DFT results

the reaction TiCl4(g) + 8 SiH3Cl(g) → TiSi2(s) + 6 SiCl2(g) + 12 H2(g); ωB97M-V with measured sublimation enthalpies and rev-vdW-DF2's formation energy of the solid (remark: this method missed its lab check); enthalpy change of the reaction at 298 K 6.89 eV
reaction Mo((CH3)3CN)2Cl2(g) + CH3CH2OH(g) → Mo(s) + 2 CH3C(CH3)NH(g) + CH3CHO(g) + C2H4(g) + 2 HCl(g); ωB97M(2) with measured sublimation enthalpies (remark: the same calculation in ωB97M-V missed its lab check); enthalpy change of the reaction at 298 K 3.36 eV
reaction Rh(CH2CHCH2)(CO)2(g) + 1/2 H2(g) → Rh(s) + CH3CHCH2(g) + 2 CO(g); ωB97M(2) with measured sublimation enthalpies (remark: the same calculation in ωB97M-V missed its lab check); enthalpy change of the reaction at 298 K 0.17 eV
reaction Ir(EtCp)(CO)2(g) → Ir(s) + 19/20 cyclo[C(CHCH3)CHCHCHCH](g) + 2 CO(g) + 7/20 CH4(g); CCSD(T) with measured sublimation enthalpies; enthalpy change of the reaction at 298 K 1.72 eV